SnIrCa, (100) film, about 11 Å thick (on the ordered crystal's own axes), with Mg for the outermost Ca
functional: rMS-RPBEl
work function Φ: 4.09 eV